First-principles data

Task: estimate the ωB97X-D3(BJ) result for gaseous LuO⁻ (singlet, anion of: lutetium monoxide).
Answer: Hirshfeld charge of the lutetium atom -0.28 e and Hirshfeld charge of the oxygen atom -0.72 e

Task: estimate the r²SCAN result for an O atom (bonded to 4 In; 3.52 Å from the defect) at interstitial H (charge -1; as a hydroxyl; nearest metals In at 2.5 Å, Ga at 2.5 Å, In at 2.6 Å, In at 2.6 Å and In at 2.9 Å) in amorphous indium gallium oxide with an atomic In:Ga ratio of 2:1 (remark: not checked against measurements; a learned potential made the glass; it may ionize in a larger cell; metals trap two of the electrons, and in HSE06 such forms are almost never as stable as charge +1; includes a lasting rearrangement of the glass; without the cell's charged background, about 0.2 eV higher per unit of positive charge; with the core hole its sign may differ).
Answer: initial-state chemical shift of the O 1s binding energy from its mean in the defect-free film -0.40 eV and initial-state oxygen 1s core-electron binding energy minus that of the same atom without the defect -0.18 eV